Q: What does HSE give for the (11-20) surface plane of MgPbSnSe3 (space group P3m1, no. 156) (4.1 Å film)?
A: The valence band maximum below the vacuum level is 5.49 eV.